Relaxed structures from a DFT study of the reaction O-H* + BH3 → O-BH2* + H2 (first ligand exchange) on α-cristobalite SiO2(101) with 4.9 single silanols per nm²

They can include metastable forms, forms that only their symmetry keeps from distorting, and reference structures, such as a clean host or a free molecule. Many lattices were held, and may come from another functional. Learned potentials proposed many of the starting structures, and made any amorphous part.

A slab (1 B, 17 H, 64 O and 32 Si atoms), relaxed in r2SCAN+rVV10 with the first 40 atoms held:
114
Lattice="12.8567 0 0 -2.0524 12.6918 0 0 0 22.5" pbc="T T F"
H 7.08 2.814 6
H 3.353 5.987 6
H -0.375 9.16 6
H 8.755 12.333 6
H 1.73 0.184 6.474
H 10.859 3.357 6.474
H 7.132 6.53 6.474
H 3.405 9.703 6.474
O 5.86 1.102 7.332
O 2.133 4.275 7.332
O 11.262 7.448 7.332
O 7.535 10.621 7.332
Si 6.589 2.542 7.355
Si 2.862 5.715 7.355
Si -0.866 8.888 7.355
Si 8.264 12.061 7.355
Si 2.254 0.294 7.843
O 9.266 0.518 7.774
Si 11.383 3.467 7.843
O 5.539 3.691 7.774
Si 7.656 6.64 7.843
O 1.812 6.864 7.774
Si 3.929 9.813 7.843
O 10.942 10.037 7.774
O 0 2.816 7.898
O 9.129 5.989 7.898
O 5.402 9.162 7.898
O 1.675 12.335 7.898
Si 5.232 0.017 8.345
O 2.383 1.84 8.29
Si 1.505 3.19 8.345
O 11.512 5.013 8.29
Si 10.634 6.363 8.345
O 7.785 8.186 8.29
Si 6.907 9.536 8.345
O 4.058 11.358 8.29
O 7.806 2.577 8.414
O 4.078 5.75 8.414
O 0.351 8.923 8.414
O 9.48 12.096 8.414
Si 9.106 1.719 8.855
O 10.409 2.675 8.865
Si 5.379 4.894 8.853
O 6.681 5.849 8.865
Si 1.651 8.065 8.854
O 2.953 9.022 8.867
Si 10.777 11.238 8.851
O -0.773 12.19 8.868
O 5.245 0.645 9.834
O 1.529 3.827 9.826
O 10.665 7.01 9.82
O 6.928 10.183 9.821
O 10.553 10.661 10.344
O 8.921 1.149 10.355
O 5.192 4.326 10.355
O 1.46 7.488 10.353
O 0.085 2.149 11.242
O 9.209 5.334 11.22
O 5.457 8.522 11.221
Si 4.588 0.415 11.287
Si 0.857 3.574 11.267
Si 9.986 6.756 11.256
Si 6.25 9.935 11.259
O 1.726 11.699 11.266
O 3.585 1.634 11.627
O -0.168 4.778 11.597
O 8.959 7.956 11.586
O 5.236 11.143 11.599
Si 9.393 1.36 11.892
Si 5.671 4.548 11.888
Si 1.927 7.691 11.892
Si 11.036 10.852 11.877
O 10.865 0.748 12.14
O 7.141 3.936 12.14
O 3.404 7.096 12.141
O -0.348 10.22 12.074
O 9.514 2.926 12.27
O 5.787 6.114 12.264
O 2.031 9.259 12.273
Si 1.184 10.625 12.349
O -1.681 12.413 12.269
O 5.749 0.42 12.413
Si 12.415 1.112 12.382
O 2.014 3.605 12.398
Si 8.69 4.309 12.372
O 11.144 6.777 12.387
Si 4.948 7.49 12.372
O 7.411 9.943 12.386
Si -0.398 5.904 12.743
Si 8.724 9.069 12.742
O 8.335 0.582 12.833
Si 3.35 2.768 12.763
O 4.617 3.769 12.838
O 0.878 6.896 12.833
O 9.998 10.064 12.836
Si 5.028 12.255 12.765
O -0.206 1.796 13.842
O 8.923 5.017 13.824
O 5.172 8.197 13.824
O 1.367 11.342 13.803
H 0.695 1.737 14.19
O 2.996 2.094 14.201
H 9.827 4.965 14.168
O -0.759 5.186 14.16
H 6.078 8.166 14.168
O 8.369 8.333 14.151
O 4.769 11.537 14.195
H -0.365 4.324 14.339
H 8.712 7.441 14.285
H 4.929 10.588 14.261
H 3.578 1.412 14.553
B 2.06 11.058 14.935
H 2.536 9.971 15.098
H 2.107 11.91 15.777
